We ran PBEsol on Mg3GeS4 (No. 121) and found that its theoretical band gap is 1.19 eV.

We ran LDA on LaYCu2In6 (Amm2) and found that its theoretical band gap is 0.00 eV.

When Pd3Au (No. 65) is calculated with r2SCAN+SOC (remark: doubtful), the mean Fermi velocity is 2.786 10⁵ m/s.

We ran MACE-MPA-0 (machine-learned potential) on β-cristobalite silicon(IV) oxide (No. 122) (+4.5% biaxial strain parallel to (110), zero out-of-plane strain) and found that its lowest optical phonon at the zone centre (negative if imaginary) is 65.51 cm⁻¹.

We ran B3PW91 on Mg2InAl3O8 (R-3m) and found that its theoretical band gap is 5.59 eV.

We ran r2SCAN on Li2YSbTe3Se (No. 6) (remark: doubtful) and found that its mean electron effective mass is 0.40 m_e.

We ran PBEsol on CdInPTe (No. 160) (remark: without LO-TO splitting) and found that its highest zone-center phonon frequency is 288 cm-1.

When CsLiTe (P4/nmm) is calculated with MACE-MPA-0 (machine-learned potential) (remark: without LO-TO splitting), the highest zone-center phonon frequency is 285 cm-1.

We ran rev-vdW-DF2 on Ga3BP3Bi (No. 38) (remark: doubtful) and found that its mean electron effective mass is 0.19 m_e.

We ran r2SCAN on InBP2 (No. 160) (under uniaxial strain of +2.4% in the [1-100] direction) and found that its energy relative to the unstrained cell is 3.255 meV/atom and its uniaxial stress, positive in tension is 2.269 GPa.

We ran PET-MAD-S 1.6+D3(BJ) (machine-learned potential) on ScGe2NbO8 (No. 82) (remark: without LO-TO splitting) and found that its highest zone-center phonon frequency is 799 cm-1.

When CdPb4S5 (No. 71) is calculated with PBEsol, the bulk modulus is 62 GPa.